Calculated properties

[rev-vdW-DF2] adsorbed CH2CH2I on W(110) (remark: some starts fell apart, so it may be short-lived): minimum bond length from adsorbed-species carbon to surface tungsten = 2.31 Å, minimum bond length from adsorbed-species hydrogen to surface tungsten = 2.08 Å, minimum bond length from adsorbed-species iodine to surface tungsten = 2.80 Å, maximum C–H bond distance in the adsorbate = 1.15 Å, intramolecular C–C bond length of the adsorbed species = 1.51 Å, intramolecular C–I bond length of the adsorbed species = 2.34 Å